Simulation summary

PBEsol predicts that W6AlGe in Pm-3 has a density of states N(E) averaged over approximately EF ± 0.2 eV of 0.440 states/eV per atom, a shear modulus (VRH average) of 147.3 GPa, a modulus of elasticity (Hill average) of 375.4 GPa, an elastic stiffness coefficient c11 of 542.2 GPa, an elastic stiffness coefficient c12 of 145.0 GPa and an elastic stiffness coefficient c44 of 120.4 GPa.
optPBE-vdW gives PtPdCd in C2/m a computed energy gap of 0.00 eV.
r2SCAN+D3(BJ) gives Rb2Na3LiH6 in C2 a formation energy per atom of -0.31 eV/atom.
PBEsol predicts that TlPbGaF6 in P3 (remark: without LO-TO splitting) has an ω_max(Γ) of 499 cm-1.
PBEsol predicts that PdAg4Sn in C2/m has a computed energy gap of 0.00 eV.
rev-vdW-DF2 gives TaV2N in C2/m a V/N of 12.4 Å3/atom.
WC predicts that TiTa2Nb3 in P4/mmm (+1.5% uniaxial strain along [110]) has a density of states N(E) averaged over approximately EF ± 0.2 eV of 1.686 states/eV per atom.
r²SCAN gives zinc-blende MgSe in F-43m (+0.75% biaxial strain in the (111) plane) a strain-induced change in total energy of 0.828 meV atom⁻¹ and an average of the two in-plane principal stresses (tension taken as positive) of 0.692 GPa.
HSE06 predicts that CdZn3Hg2S5Se in Cm (cell parameters taken from MgZn3Hg2S5Se) has a computed minimum direct energy gap of 1.452 eV.
PBEsol predicts that Ba2CrNbS4O2 in I4/mmm (remark: not the ground state) has a V/N of 18.6 Å3/atom.
GFN1-xTB (tight binding) predicts that Si5C in I-4m2 has a V/N of 17.9 Å3/atom.
WC gives LaAuZn2Sn in I4mm a density of states N(E) averaged over approximately EF ± 0.2 eV of 0.410 states/eV per atom.